formula & space group & case & experimental value & method & remark & result \\
\hline
PtMoSe4 & P3m1 & - & - & PBEsol & doubtful & near-Fermi-level density of states (DOS, window half-width ≈ 0.2 eV) 0.232 states/eV per atom \\
HfGeN2 & P4/mmm & - & - & PBE & - & near-Fermi-level density of states (DOS, window half-width ≈ 0.2 eV) 0.354 states/eV per atom; mean Fermi speed 6.982 10⁵ m/s; Hill shear modulus 83.93 GPa; E_VRH 219.4 GPa; elastic stiffness c11 324.1 GPa; elastic stiffness c12 131.5 GPa \\
L12 AuAg3 & - & in the unit cell of MgAg3 & - & PBE & - & near-Fermi-level density of states (DOS, window half-width ≈ 0.2 eV) 0.280 states/eV per atom; Hill shear modulus 26.50 GPa; E_VRH 72.76 GPa; elastic stiffness c11 115.7 GPa; elastic stiffness c12 85.17 GPa; elastic stiffness c44 38.37 GPa \\
TiAlO3 & P63/mmc & - & - & SCAN & doubtful: the average over energy may be far from the value at the Fermi level itself, and can even change the other way & near-Fermi-level density of states (DOS, window half-width ≈ 0.2 eV) 0.383 states/eV per atom \\
Sn4Si3C & Pm & - & - & PBE & - & near-Fermi-level density of states (DOS, window half-width ≈ 0.2 eV) 0.297 states/eV per atom \\
fcc Au & - & - & melting point = 1336 K (99.9% Au) & PBEsol & - & near-Fermi-level density of states (DOS, window half-width ≈ 0.2 eV) 0.284 states/eV per atom; mean Fermi speed 13.38 10⁵ m/s; Tm 1115 K \\
TiReTe4 & P-6m2 & - & - & SCAN & - & near-Fermi-level density of states (DOS, window half-width ≈ 0.2 eV) 0.549 states/eV per atom \\
Sr2MnVO6 & P4/mmm & - & - & LDA & - & near-Fermi-level density of states (DOS, window half-width ≈ 0.2 eV) 0.223 states/eV per atom; near-EF spin polarization -27.31 %; maximum local spin moment 2.586 Bohr magnetons \\
LaRu3Si2 & P6/mmm & - & - & PBEsol & - & near-Fermi-level density of states (DOS, window half-width ≈ 0.2 eV) 0.916 states/eV per atom \\
Ni6SbTe2 & I4mm & - & - & optB88-vdW & - & near-Fermi-level density of states (DOS, window half-width ≈ 0.2 eV) 0.735 states/eV per atom \\
fluorite-type CoSi2 & - & - & - & LDA & - & near-Fermi-level density of states (DOS, window half-width ≈ 0.2 eV) 0.329 states/eV per atom; mean Fermi speed 7.686 10⁵ m/s \\
TlTiOSe & Pmm2 & - & - & r2SCAN & - & near-Fermi-level density of states (DOS, window half-width ≈ 0.2 eV) 0.360 states/eV per atom; mean Fermi speed 4.029 10⁵ m/s; near-EF spin polarization 46.56 %; maximum local spin moment 0.385 Bohr magnetons \\
CNb2 & P-3m1 & - & - & PBE & - & near-Fermi-level density of states (DOS, window half-width ≈ 0.2 eV) 0.460 states/eV per atom; mean Fermi speed 3.047 10⁵ m/s \\
PbHgSSe & P4/mmm & - & - & LDA & - & near-Fermi-level density of states (DOS, window half-width ≈ 0.2 eV) 0.312 states/eV per atom; mean Fermi speed 5.817 10⁵ m/s \\
WMoP2Br2 & P-6m2 & pressure: 1 GPa & - & PBE+D3(BJ) & - & near-Fermi-level density of states (DOS, window half-width ≈ 0.2 eV) 0.891 states/eV per atom \\
TaSiC2 & P3m1 & - & - & rev-vdW-DF2 & - & near-Fermi-level density of states (DOS, window half-width ≈ 0.2 eV) 0.212 states/eV per atom \\
AgCoO2 & P4/mmm & pressure: 4 GPa & - & SCAN & not the ground state & near-Fermi-level density of states (DOS, window half-width ≈ 0.2 eV) 0.364 states/eV per atom; mean Fermi speed 5.438 10⁵ m/s; near-EF spin polarization -20.64 %; maximum local spin moment 2.675 Bohr magnetons \\
rutile VO2 & P42/mnm & - & - & LDA & - & near-Fermi-level density of states (DOS, window half-width ≈ 0.2 eV) 0.776 states/eV per atom \\
Ge3Sn & P3m1 & - & - & PBE & - & near-Fermi-level density of states (DOS, window half-width ≈ 0.2 eV) 0.083 states/eV per atom \\
VReSe4 & P-6m2 & on the lattice of WReSe4 & - & r2SCAN+rVV10 & - & near-Fermi-level density of states (DOS, window half-width ≈ 0.2 eV) 0.518 states/eV per atom; near-EF spin polarization 22.33 %; maximum local spin moment 0.928 Bohr magnetons \\
Ta3Ge2Si & P-3m1 & - & - & AM05 & - & near-Fermi-level density of states (DOS, window half-width ≈ 0.2 eV) 0.649 states/eV per atom \\
Ta2NbN3 & P-62m & [1-100]–[11-20] shear strain: +1.5% & - & WC & - & near-Fermi-level density of states (DOS, window half-width ≈ 0.2 eV) 0.127 states/eV per atom \\
γ-Nb4N3 & I4/mmm & -0.75% (110) biaxial strain & - & PW91 & - & near-Fermi-level density of states (DOS, window half-width ≈ 0.2 eV) 0.407 states/eV per atom \\
CdSiSeTe2 & - & 2D sheet, uniaxially strained in-plane by +1%, normal to a shortest lattice vector, remaining dimensions unchanged & - & WC & doubtful & near-Fermi-level density of states (DOS, window half-width ≈ 0.2 eV) 0.377 states/eV per atom \\